First-principles data

| compound | space group | system | functional | remark | result |
|---|---|---|---|---|---|
| OH-terminated amorphous SiO₂ (4.1 OH nm⁻²) | - | F atom (in a molecule with no bond to the surface; bonded to C; F-C 1.36 Å; one of 2 alike) of intact adsorbed hexafluorobutadiene, coverage 0.69 per nm² | PBEsol ΔSCF on r2SCAN+rVV10 geometries | not checked against measurements; one small patch, and a learned potential made the glass; the surface is metastable, as it has a lower form | core-level F 1s binding-energy shift (relative to F bonded to C in gaseous C4F6, 1.35 Å from its heavy neighbour) -0.73 eV |
| hydroxylated m-HfO₂(1̄11) with terminal and bridging OH coverages of 2.3 and 2.3 nm⁻² | - | F atom (bonded to Mo; F-Mo 1.83 Å; one of 2 alike) of intact adsorbed MoF6, coverage 0.76 per nm² | r2SCAN ΔSCF on r2SCAN+rVV10 geometries | not checked against measurements; partly dissociated, with a bond stretched by over 18% | core-level F 1s binding-energy shift (relative to F bonded to Mo in gaseous MoF6) -3.09 eV; initial-state part of the F 1s shift (relative to F bonded to Mo in gaseous MoF6) -1.51 eV; final-state (screening) part of the F 1s shift (relative to F bonded to Mo in gaseous MoF6) -1.58 eV |
| (111)-oriented TiN with O on every N site of the next growth layer and H attached to one of every three such O atoms | - | F atom (bonded to Ti of the surface; accepting an H bond from O) of reacted ClF3 (split into Cl (on Ti), 2 × F (on Ti) and HF (with H from the slab, with no bond to the surface)), coverage 1.08 per nm² | RPBE ΔSCF on r2SCAN+rVV10 geometries | not checked against measurements; an idealized termination; other products may be lower | core-level F 1s binding-energy shift (relative to F bonded to Cl in gaseous ClF3, the mean over its unlike such atoms, after adding the adsorbate-free surface's work function) -5.21 eV |
| monoclinic ZrO2 | P21/c | Cl on O's site next to interstitial F, charge 0, on the O site with 3 Zr at 2.05 to 2.16 Å, atom: F with 3 Zr at 2.19 to 2.51 Å, 6 O at 2.30 to 2.80 Å and 1 Cl at 2.54 Å, part of the defect | PBEsol ΔSCF on r2SCAN geometries | such values missed their lab check, which had only other elements | core-level F 1s binding-energy shift (relative to F on O's site at charge +1) -1.72 eV |
| bare W(110) | - | F atom (in F4Mo; bonded to Mo, and to W of the surface; one of 3 alike) of reacted MoF6 (split into F4Mo (on W) and 2 × F (on W)), coverage 0.88 per nm² | RPBE ΔSCF on r2SCAN+rVV10 geometries | not checked against measurements; other products may be lower | core-level F 1s binding-energy shift (relative to F bonded to Mo in gaseous MoF6, after adding the adsorbate-free surface's work function) -3.69 eV |
| clean (100) surface of silicon with p(2×2) ordering of buckled dimers | - | F atom (bonded to Si of the surface) of reacted SiMe3F (split into C3H9Si (on Si) and F (on Si)), coverage 0.85 per nm² | r2SCAN ΔSCF on r2SCAN+rVV10 geometries | not checked against measurements; other products may be lower | core-level F 1s binding-energy shift (relative to F bonded to Si in gaseous SiMe3F) -1.39 eV; initial-state part of the F 1s shift (relative to F bonded to Si in gaseous SiMe3F) 1.00 eV; final-state (screening) part of the F 1s shift (relative to F bonded to Si in gaseous SiMe3F) -2.39 eV |
| β-Si3N4(0001) with 6.0 F and 6.0 NH per nm² | - | F atom (bonded to Si of the surface) of reacted F2 (split into F (on N) and F (on Si)), coverage 0.67 per nm² | HSE06 ΔSCF on r2SCAN+rVV10 geometries | not checked against measurements; other products may be lower | core-level F 1s binding-energy shift (relative to F bonded to F in gaseous F2) -5.36 eV |
| Ru(0001)-(2×2) with 0.25 ML of O in hcp sites | - | F atom (bonded to B, and to Ru of the surface) of intact adsorbed BF3, coverage 0.99 per nm² | PBEsol ΔSCF on r2SCAN+rVV10 geometries | not checked against measurements | core-level F 1s binding-energy shift (relative to F bonded to B in gaseous BF3, after adding the adsorbate-free surface's work function) -4.60 eV |